With r2SCAN+rVV10, we obtain for Ba4N2BrCl (R-3m) an electron mass (in the ab plane) of 0.54 m_e and an electron mass (along c) of 0.65 m_e.